Simulation summary

At the r2SCAN+rVV10 shifted to the HSE06 gap level, struvite-type KMgAsO4·6H2O shows a refractive index extrapolated to infinite wavelength of 1.51, a high-frequency dielectric constant ε_∞ of 2.28, a RI at 589 nm of 1.52, a Δn(λ → ∞) of 0.017, a birefringence (λ = 589 nm) of 0.016 and an Abbe coefficient of 66.
According to r2SCAN shifted to the HSE06 gap with spin–orbit coupling, orthorhombic KNaPo (#62) has a refractive index extrapolated to infinite wavelength of 2.29, a high-frequency dielectric constant ε_∞ of 5.23, a RI at 589 nm of 2.55, a Δn(λ → ∞) of 0.026, a birefringence (λ = 589 nm) of 0.085 and a threshold energy for direct absorption of 1 per micrometer of 1.43 eV.